First-principles data

## VW2MoSi8 in P4/mmm, no. 123, Sb_{Si} (next to 5 Si, 4 V and 1 W), 1 in 32
vdW-DF3-opt1 results
ΔE_sub: 1.73 eV

## TaW2S6 in Cm, no. 8, P_{S} (site 1 of 6), 1 in 30
r²SCAN+D3(BJ) results
ΔE_sub: 1.98 eV

## 2H β-GaSe, Fe_{Ga}, 1 in 16
rVV10 results
remark: doubtful
ΔE_sub: 1.88 eV

## SnSi5C6 in Cm, no. 8, In_{Si} (site 2 of 5), 1 in 15
DFT-PBEsol results
ΔE_sub: 3.31 eV

## MnZnTi2O6 in R3, Cd substituting for Zn, 1 in 4
optPBE-vdW results
remark: doubtful: it includes the strain energy of another functional's geometry
ΔE_sub: 0.81 eV

## IrB in P-6m2, no. 187, Cl_{B}, 1 in 18
r²SCAN+SOC results
remark: doubtful: it includes the strain energy of another functional's geometry
ΔE_sub: 3.56 eV

## NaMo6Se8 in R-3, no. 148, P_{Se} (next to 4 Mo), 1 in 16
SevenNet-l3i5 (machine-learned potential) results
ΔE_sub: 0.25 eV

## B2 TiCo in Pm-3m, Bi substituting for Ti, 1 in 16
DFT (r2SCAN) results
ΔE_sub: 1.79 eV